CuGeBiTe (R3m); WC; density of states within about 0.2 eV of the Fermi level 0.194 states/eV per atom; mean Fermi velocity 5.401 10⁵ m/s
CuAgS2C2O6F6 (R3); SevenNet-0+D3(BJ) (machine-learned potential); highest zone-centre vibration of the computed cell 1115 cm⁻¹
chalcopyrite MgSiAs2 (I-42d); PBEsol+D3(BJ)-ATM; volume 22.7 Å³/atom
Nb2VMo (F-43m); MS-PBEl; volume 16.0 Å³/atom
CaMgPH (P4/nmm); HSE06 (remark: without LO-TO splitting); top optical phonon 930 cm-1
SbNbO4 (Cmc21), +1.6% biaxial strain in the (001) plane, other dimensions held; r2SCAN; energy relative to the unstrained cell 5.907 meV/atom; mean in-plane stress, positive in tension 4.102 GPa
alpha-SnO; r²SCAN+D3(BJ) (remark: without LO-TO splitting); top optical phonon 479 cm-1
Mg2Zn2Se3S (Pc); PBEsol; highest zone-centre vibration of the computed cell 335.2 cm⁻¹; energy of mixing from MgZnS2 and MgZnSe2 in the Pna21 structure 1.366 meV/atom